DFT-PBEsol run on cubic VCsCl6 [F-43m, #216] finished: Voigt–Reuss–Hill shear modulus = 1.93 GPa, Young's modulus E in the Hill approximation = 5.22 GPa, second-order elastic constant C11 = 7.49 GPa, second-order elastic constant C12 = 5.07 GPa, second-order elastic constant C44 = 2.64 GPa
DFT-PBEsol run on orthorhombic CoW5 [Cmmm, #65], -2.25% [100] uniaxial strain finished: mean atomic volume = 15 Å^3/atom
SevenNet-l3i5 (machine-learned potential) run on tetragonal WKCs2BrCl5 [I4mm, #107] finished: second-order elastic constant C44 = 2.91 GPa, Poisson's ratio νH in the Hill approximation = 0.332, vL (polycrystal) = 2.500 km/s, polycrystalline transverse sound velocity = 1.254 km/s, Debye characteristic temperature from elastic data = 129.2 K
r2SCAN0 run on monoclinic C6Cl3F3 [C2/c, #15] finished: theoretical bandgap energy = 5.7 eV
DFT (r2SCAN) run on In6AlSb7 [R3m], -1.5% uniaxial strain along [1-100] finished: unit-cell edge length a = 4.555 angstrom, lattice parameter c = 79.01 angstrom, mass density = 5.448 g cm⁻³, average nearest-neighbour interatomic distance = 2.788 angstrom, shortest center-to-vertex distance in the In coordination polyhedron = 2.811 angstrom, maximum first-shell In–neighbour separation r_max = 2.847 angstrom
DFT (LDA) run on cubic Rh3Pu [Pm-3m, #221] (remark: without LO-TO splitting) finished: highest phonon wavenumber at q = 0 (without LO–TO splitting) = 183 cm-1
DFT-PBEsol run on Pd5Cu [P-62m] finished: mass density = 11.65 g cm⁻³, average nearest-neighbour interatomic distance = 2.689 angstrom, unit-cell edge length a = 4.683 angstrom, lattice parameter c = 4.471 angstrom, average distance from the Cu site to its 12 nearest neighbors = 2.710 angstrom
DFT (r2SCAN) run on Ti2NbWC3 [Cm], +2.4% biaxial strain in the (001) plane finished: theoretical bandgap energy = 0.0 eV
DFT (r2SCAN) run on monoclinic Hg2Cd4SeTe5 [Cm, #8] finished: E_form = -0.5 eV per atom
PET-MAD-S 1.6 (machine-learned potential) run on rhombohedral ZnBe2Mg2Te5 [R3m, #160] (remark: without LO-TO splitting) finished: highest phonon wavenumber at q = 0 (without LO–TO splitting) = 326 cm-1
DFT (r2SCAN) run on tetragonal WHfO4 [P-421m, #113] finished: density of states within about 0.4 eV of the Fermi energy = 0.304 states/eV per atom
DFT (r2SCAN) run on beta-tin(II) selenide, biaxially strained by +3% in the (001) plane (remark: doubtful: the gap is so narrow that the bands may be inverted) finished: directionally averaged hole effective mass (harmonic mean) = 0.115 m₀; vs measured: unstrained SnSe (orthorhombic, distorted NaCl, Pnma): hole mass = 0.15 m_e